{"formula": "NaTlNiF6", "sg": "P-31c, trigonal", "xc": "HSE", "calculated minimum direct energy gap [eV]": 4.06, "density ρ [g/cm^3]": 5.16, "energy relative to competing phases [meV/atom]": 15}